DFT results

Formula & Space group & System & Method & Remark & Result \\
\hline
half-Heusler MnNiSb & - & zinc replacing nickel (Zn$_{\mathrm{Ni}}$), 1 out of 8 & PBE & - & density of states within about 0.4 eV of the Fermi level 0.309 states/eV per atom; spin polarisation near the Fermi level 43.20 %; net spin moment of the cell 33.99 μB; largest spin moment on one atom 3.831 μB \\
Sn3Ge5 & Pm & - & PBEsol & - & density of states within about 0.4 eV of the Fermi level 0.089 states/eV per atom \\
Nb$_3$Sb & P4$_2$/mmc & vanadium replacing niobium (site 1 of 2), doped at 1 in 24, biaxially strained by -2.4% in the (001) plane & r2SCAN & - & density of states within about 0.4 eV of the Fermi level 0.508 states/eV per atom \\
Mo3CP2 & R32 & B substituting for C, 1 in 4 & r2SCAN & - & density of states within about 0.4 eV of the Fermi level 0.409 states/eV per atom \\
MoNbN$_2$ & Pmm2 & - & PBE & - & density of states within about 0.4 eV of the Fermi level 0.386 states/eV per atom \\
Al$_2$Ta$_3$Ti$_3$C$_4$ & P3m1 & vanadium replacing titanium (site 1 of 3), dopant: V, 16.7% & MS2 & - & density of states within about 0.4 eV of the Fermi level 0.368 states/eV per atom \\
tantalum disulfide & - & phosphorus replacing sulfur (P$_{\mathrm{S}}$) in a sheet, 1 out of 24 & PBEsol & - & density of states within about 0.4 eV of the Fermi level 0.434 states/eV per atom \\
WHfCN & P3m1 & boron replacing carbon (B$_{\mathrm{C}}$), 1 out of 9 & PBE & - & density of states within about 0.4 eV of the Fermi level 0.403 states/eV per atom \\
TaZrCN & R3m & neutral hydrogen at an interstitial site (H$_{\mathrm{i}}$), 28-atom simulation cell & PBE & - & density of states within about 0.4 eV of the Fermi level 0.301 states/eV per atom \\
WSiC$_2$ & P3m1 & - & WC & - & density of states within about 0.4 eV of the Fermi level 0.295 states/eV per atom \\
SnSiGe$_2$ & R3m & - & r2SCAN & - & density of states within about 0.4 eV of the Fermi level 0.048 states/eV per atom \\
Ta$_3$HfC$_4$ & Pm$\bar{3}$m & neutral tantalum-site vacancy (V$_{\mathrm{Ta}}$), 32-atom simulation cell & r2SCAN & doubtful & density of states within about 0.4 eV of the Fermi level 0.231 states/eV per atom \\